Calculations on a (001)-oriented AgAsPbS₃ surface (P2₁/c) (10.9 Å slab) with HSE06 yield an average distance from each atom to its closest neighbor of 2.395 angstrom, a slab thickness d between the centres of the outermost atoms of 9.623 angstrom and a shortest nearest-neighbor distance of 2.226 angstrom.